DFT results

r²SCAN run on SrAg2Au3 (space group Cmcm, no. 63) finished: heat of formation = -0.4 eV per atom
r²SCAN run on NbP4O12 (space group C2/c) finished: single-crystal elastic constant C11 = 126 GPa, single-crystal elastic constant C12 = 6.9 GPa, single-crystal elastic constant C13 = 16.9 GPa, single-crystal elastic constant C22 = 75.2 GPa, single-crystal elastic constant C23 = 18.8 GPa, single-crystal elastic constant C33 = 36.3 GPa
r2SCAN+U run on Fe3V2W(PO4)6 (space group R3, no. 146) finished: density-of-states mass of conduction electrons = 15 m_0, effective density of states at the conduction band edge at 300 K = 1.5e+21 per cm³, energy distance to the next-lowest conduction band with the same spin orientation = 0.00 eV, E_CBM(opposite spin) − E_CBM = 0.19 eV, m*_DOS,h = 20 m_0, hole effective density of states (Nv) at 300 K = 2.2e+21 per cm³
r²SCAN run on Ra6Ru3O12Cl2 (space group P-3m1, no. 164) finished: mean Bader effective charge Q_B of Ra = 1.65 e, mean Bader effective charge Q_B of Ru = 1.92 e, mean Bader effective charge Q_B of O = -1.16 e, mean Bader effective charge Q_B of Cl = -0.86 e
r²SCAN run on TiMn3Pt12 (space group P4/mmm, no. 123) finished: spontaneous magnetization = 0.68 T, Fermi-level spin polarization = 18 %
HSE run on Ca2GaTaO6 (space group C2/m, no. 12) finished: calculated band gap = 5.7 eV
r2SCAN+U run on Na3LiPu2O6 (space group C2/m, no. 12) finished: total magnetic moment per atom = 0.0 Bohr magnetons per atom
r²SCAN run on Nd2Zn3Ge6 (space group Cmcm, no. 63) finished: Re(ε) at 633 nm = 8.9, imaginary part of the relative permittivity at 633 nm = 25
r²SCAN run on Ti3Ni (space group Cmcm) finished: mean Bader atomic volume of titanium = 13.0 Å³, mean Bader atomic volume of nickel = 21.6 Å³
r2SCAN+U run on Ca2ScMoO6 (space group C2/m) finished: total magnetic moment per atom = 0.0 Bohr magnetons per atom
r²SCAN run on Sr3Ag2Sn7 (space group P2/m, no. 10) finished: imaginary dielectric function ε_2 (interband only) at 0.5 eV = 102, imaginary dielectric function ε_2 (interband only) at 0.75 eV = 78, imaginary dielectric function ε_2 (interband only) at 1 eV = 42, imaginary dielectric function ε_2 (interband only) at 1.25 eV = 30, imaginary dielectric function ε_2 (interband only) at 1.5 eV = 22, imaginary dielectric function ε_2 (interband only) at 2 eV = 16
r²SCAN run on Mg2AuGe (space group P4/mmm, no. 123) finished: elastic shear modulus = 14.5 GPa, elastic modulus (E) = 40.8 GPa, Poisson's ratio ν = 0.41, density = 7.23 g/cm^3, B = 71.4 GPa, elastic anisotropy index Aᵁ = 3.4
r2SCAN+rVV10 run on TlNbOCl4 (space group Pbca, no. 61) finished: ΔE(VB1–VB2) = 0.00 eV
r2SCAN+rVV10 run on Tl3Mg2SnCl9 (space group P-3m1, no. 164), Mössbauer signal from 119Sn nuclei finished: Sn isomer shift relative to CaSnO3 or SnO2 = 4.42 mm/s, electric quadrupole splitting at the tin nucleus = 0.19 mm/s, EFG V_zz (Sn) = -2.29 ×10²¹ V/m², Sn quadrupolar asymmetry parameter η_Q = 0.00
r2SCAN + SOC run on Ni6CuAl (space group P4/mmm, no. 123) finished: Cu orbital magnetic moment (spin quantization axis along c) = 0.007 μ_B, orbital contribution to the Cu magnetic moment with spins oriented along the a axis = 0.004 μ_B
r²SCAN run on HoPS (space group Pnma) finished: mean Bader atomic volume of holmium = 14.6 Å³, mean Bader atomic volume of phosphorus = 20.4 Å³, mean Bader atomic volume of sulfur = 23.7 Å³
r²SCAN run on La3Ru2Al3 (space group C2/m, no. 12) finished: heat of formation = -0.5 eV per atom
r2SCAN+rVV10 run on Ta2PdSe2S4 (space group C2/m, no. 12) finished: g(E_F) = 0.050 per eV per atom
r2SCAN+rVV10 run on Tl2CeYS4 (space group P2/m) finished: hole effective mass along [010] = 19 m_0
r2SCAN+U run on Sr2FeMoO6 (space group P2_1/c, no. 14) finished: EFG V_zz (Sr) = -3.23 ×10²¹ V/m², Sr quadrupolar asymmetry parameter η_Q = 0.28, abs(C_Q) for Sr = 23.8 MHz, highest NQR transition frequency for Sr = 3.95 MHz, EFG V_zz (Fe) = 4.26 ×10²¹ V/m², Fe quadrupolar asymmetry parameter η_Q = 0.14
r2SCAN+rVV10 run on SrEuGeSe4 (space group Ama2, no. 40) finished: E_above_hull = 19 meV/atom, cohesive energy E_c = 4.23 eV per atom, density = 5.29 g/cm^3
r²SCAN run on Gd2ThMg (space group P4/mmm, no. 123) finished: imaginary dielectric function ε_2 (interband only) at 0.5 eV = 96, imaginary dielectric function ε_2 (interband only) at 0.75 eV = 82, imaginary dielectric function ε_2 (interband only) at 1 eV = 52, imaginary dielectric function ε_2 (interband only) at 1.25 eV = 36, imaginary dielectric function ε_2 (interband only) at 1.5 eV = 29, imaginary dielectric function ε_2 (interband only) at 2 eV = 23
r²SCAN run on Sc4Co3Ga16 (space group P4/mmm) finished: Drude plasma frequency = 2.68 eV, Fermi-surface rms average of v_F = 5.13 ×10⁵ m/s, resistivity–mean free path product (ρλ) = 37.7 ×10⁻¹⁶ Ω m², lowest plasma frequency ω_p = 1.51 eV, maximum plasma frequency = 3.11 eV, ρλ along the most favorable axis = 29.2 ×10⁻¹⁶ Ω m²
r2SCAN+rVV10 run on Rb4Ce3PuS8 (space group R-3m) finished: spontaneous magnetization = 0.20 T